First-principles data

Compound, Space group, Case, Theory, Remark, Result
orthorhombic Ta6W5Ru, No. 71, "neutral interstitial H, supercell size: 24 atoms", HSE06, -, density of states N(E) averaged over approximately EF ± 0.4 eV 0.426 states/eV per atom
spinel zinc gallate, No. 227, "Zn-site Rh, substitution level 1/4", AM05, doubtful: it includes the strain energy of another functional's geometry, substitutional energy 4.72 eV
monoclinic Co4NiPt4Cu, No. 8, -, EAM (force field), -, G_VRH 51.30 GPa; polycrystalline Young's modulus (Hill) 141.7 GPa; frequency of the highest optical mode at Γ in the computed cell 294.9 cm⁻¹; mixing enthalpy with respect to Cm Co4Ni5Cu and Cm Co4Pt5Cu -38.77 meV/atom; νH 0.381; vL (polycrystal) 4.181 km/s
monoclinic YScAlInN4, No. 8, -, SevenNet-0 (machine-learned potential), -, polycrystalline transverse sound velocity 3.962 km/s; Debye temperature from elastic constants 574.7 K
tetragonal InAl4P5 (100) surface, No. 82, 17.5 Å slab, HSE06, -, computed minimum direct energy gap 1.436 eV
trigonal Mo4S2SeTe5, No. 156, -, r2SCAN+rVV10, -, unit cell dimension a 3.420 Å; lattice constant c 27.24 Å
trigonal YGa3Al2, No. 164, "neutral Ga vacancy (14-fold site), supercell size: 36 atoms", r2SCAN+D3(BJ)-ATM, -, density of states N(E) averaged over approximately EF ± 0.4 eV 0.323 states/eV per atom
orthorhombic Sr2Ba3CaN2Sb2, No. 69, -, PBEsol, -, computed E_gap 0.00 eV